When palladium at the zirconium position in monoclinic ZrO2 in P21/c (charge -3, spin 1/2, about C1 symmetry, nucleus: Zr with 7 O at 2.06 to 2.32 Å, 2.93 Å from the atom with the most spin) is calculated with DD-PBE0 on HSE06 geometries (remark: not checked against measurements), the e²qQ/h (⁹¹Zr) is 18.9 MHz.